{"compound": "(001)-oriented CuHfSi surface", "space_group": "Pnma, #62", "method": "DFT (PBEsol)", "surface energy per unit area [J/m^2]": 2.20}